Compound & Method & Result \\
\hline
I4/mcm CuAl2(211) on Cm ScAl3N4(010) [wurtzite (11-20)] & r2SCAN+rVV10 & minimum atom–atom distance between film and substrate 1.84 Å; interface dipole (ID) 1.23 eV \\
InP(100) (F-43m) covered by AlSb(110) (F-43m), coincidence cell 2 & r2SCAN+rVV10 & minimum atom–atom distance between film and substrate 2.29 Å \\
C(111) (Fd-3m) covered by Ni$_{3}$Se$_{2}$(10-11) (R32) & r2SCAN+rVV10 & minimum atom–atom distance between film and substrate 1.94 Å \\
GaAs(100) (F-43m) covered by LaAsTe(001) (Pnma) & r2SCAN+rVV10 & minimum atom–atom distance between film and substrate 2.69 Å \\
InP(110) (F-43m) covered by TiSi$_{2}$(001) (Fddd) & r2SCAN+rVV10 & minimum atom–atom distance between film and substrate 2.21 Å; interface dipole (ID) -1.18 eV \\
Si$_{2}$CN$_{4}$(100) (Aea2) covered by NbN(100) (Fm-3m) & r2SCAN+rVV10 & minimum atom–atom distance between film and substrate 1.78 Å; interface dipole (ID) -2.00 eV \\
Pb$_{2}$ZrTiO$_{6}$(110) (I4mm) [perovskite (100)] covered by YPd$_{3}$(100) (Pm-3m) & r2SCAN+rVV10 & minimum atom–atom distance between film and substrate 2.36 Å; interface dipole (ID) 1.01 eV \\
P63/mmc Ti(10-10) on Cmcm DyCl3(001) & r2SCAN+rVV10 & minimum atom–atom distance between film and substrate 2.34 Å; interface dipole (ID) -0.886 eV \\
Ca$_{2}$SiO$_{4}$(010) (Pnma) covered by V$_{2}$AlC(0001) (P6$_{3}$/mmc) & r2SCAN+rVV10 & minimum atom–atom distance between film and substrate 2.04 Å; interface dipole (ID) 3.58 eV \\
Immm Ti3B4(001) on R-3m YOF(0001) & r2SCAN+rVV10 & minimum atom–atom distance between film and substrate 2.13 Å; interface dipole (ID) 1.69 eV \\
La$_{2}$Si$_{2}$O$_{7}$(011) (P2$_{1}$/c) covered by Al(110) (Fm-3m), coincidence cell 3 & r2SCAN+rVV10 & minimum atom–atom distance between film and substrate 1.80 Å; interface dipole (ID) 2.50 eV \\
LaLuO$_{3}$(100) (Pnma) covered by VN(100) (Fm-3m) & r2SCAN+rVV10 & minimum atom–atom distance between film and substrate 2.01 Å; interface dipole (ID) 0.701 eV \\
Fd-3m C(111) on R-3 BiI3(0001) & r2SCAN+rVV10 & minimum atom–atom distance between film and substrate 2.29 Å \\
CdP$_{2}$(110) (Pna2$_{1}$) covered by NdB$_{6}$(111) (Pm-3m) & r2SCAN+rVV10 & minimum atom–atom distance between film and substrate 1.97 Å; interface dipole (ID) 0.249 eV \\
Cu$_{2}$O(110) (Pn-3m) covered by BaZnF$_{4}$(010) (Cmc2$_{1}$) & r2SCAN+rVV10 & minimum atom–atom distance between film and substrate 1.93 Å; interface dipole (ID) -0.508 eV \\
HfSe$_{2}$(0001) (P-3m1) covered by Pt(111) (Fm-3m), coincidence cell 2 & r2SCAN+rVV10 & minimum atom–atom distance between film and substrate 2.45 Å; interface dipole (ID) 0.768 eV \\
Bi$_{2}$Te$_{2}$Se(0001) (R-3m) covered by TiSi(001) (Pnma) & r2SCAN+rVV10 & minimum atom–atom distance between film and substrate 2.75 Å; interface dipole (ID) -0.240 eV \\
GdTaO$_{4}$(11-1) (P2/c) covered by TiC(100) (Fm-3m) & r2SCAN+rVV10 & minimum atom–atom distance between film and substrate 2.02 Å; interface dipole (ID) 0.160 eV \\
P21212 Pd7Se4(010) on P-3m1 TiS2(0001) & r2SCAN+rVV10 & minimum atom–atom distance between film and substrate 2.29 Å; interface dipole (ID) -1.29 eV \\
CaGe$_{2}$O$_{5}$(010) (P-1) covered by ZrSi$_{2}$(010) (Cmcm) & r2SCAN+rVV10 & minimum atom–atom distance between film and substrate 2.01 Å; interface dipole (ID) -0.794 eV \\
I41/amd YSi2(103) on P-3m1 CaMg2Sb2(0001) & r2SCAN+rVV10 & minimum atom–atom distance between film and substrate 2.62 Å; interface dipole (ID) 0.773 eV \\
Fm-3m Au(111) on R-3m Ba3P2O8(0001) & r2SCAN+rVV10 & minimum atom–atom distance between film and substrate 3.32 Å; interface dipole (ID) 1.35 eV \\
Na$_{2}$Te(111) (Fm-3m) covered by Mg(0001) (P6$_{3}$/mmc) & r2SCAN+rVV10 & minimum atom–atom distance between film and substrate 3.12 Å; interface dipole (ID) 1.12 eV \\
LaAlO$_{3}$(01-12) (R-3c) covered by ZnGeP$_{2}$(100) (I-42d), coincidence cell 3 & r2SCAN+rVV10 & minimum atom–atom distance between film and substrate 1.80 Å \\